DFT results

Formula & Space group & Functional & Remark & Formation energy [eV/atom] \\
\hline
Ca4Bi2AsPO12 & Cm, monoclinic & r²SCAN+D4 & doubtful: it includes the strain energy of another functional's geometry & -2.58 \\
Nb3Co2RuSi3 & Amm2, orthorhombic & DFT (r2SCAN) & - & -0.63 \\
V5Sn & Cmmm & mBEEF & doubtful: it includes the strain energy of another functional's geometry & -0.09 \\
Hf2SeTe3 & P-3m1 & rev-vdW-DF2 & - & -0.96 \\
Zr3Ti3Ge2Si & P-62m & DFT (r2SCAN) & - & -0.86 \\
GaAl2As3 & Pmn21, orthorhombic & DFT (PBEsol) & - & -0.39 \\
Au4InSn2 & Pbam, orthorhombic & DFT (PBEsol) & - & -0.11 \\
Ti8Si & I4/mmm, tetragonal & TM & doubtful: it includes the strain energy of another functional's geometry & -0.20 \\
Sn3S4Se2 & C2/m, monoclinic & DFT (LDA) & doubtful: it includes the strain energy of another functional's geometry & -0.48 \\
RuPt3Cu2Al2 & Fmmm & WC & doubtful: it includes the strain energy of another functional's geometry & -0.53 \\
TaWO4 & Cm & optB88-vdW & doubtful: it includes the strain energy of another functional's geometry & -2.37 \\
Hf2TiTe6 & P-31m, trigonal & r²SCAN-L & doubtful: it includes the strain energy of another functional's geometry & -0.89 \\
VIrGa & P-62m, hexagonal & DFT (PBEsol) & - & -0.49 \\
Sc3SiSe2 & Immm & PET-OMat-S (machine-learned potential) & - & -1.36 \\
Zr2NiPt & Pmc21 & AM05 & doubtful: it includes the strain energy of another functional's geometry & -0.75 \\
MgCdZn3Te5 & Imm2, orthorhombic & DFT (r2SCAN) & - & -0.65 \\
Ba2CaWO6 & Fm-3m & DFT (PBEsol) & - & -2.90 \\
Nb4GeSe8 & F-43m & DFT (r2SCAN) & - & -0.85 \\
BaPd2Au & R-3m, rhombohedral & DFT (LDA) & - & -0.51 \\
Bi2S2Se & R-3m, rhombohedral & DFT (LDA) & - & -0.40 \\
Pt2CuZn & R-3m & hybrid DFT (HSE06) & doubtful: it includes the strain energy of another functional's geometry & -0.37 \\
Pt5Au & P4/mmm & TM & doubtful: it includes the strain energy of another functional's geometry & 0.03 \\
PdCu2Al & F-43m, cubic & PET-MAD-S 1.6 (machine-learned potential) & - & -0.38 \\
TaW4Mo4 & I4/mmm, tetragonal & DFT (PBEsol) & - & -0.07 \\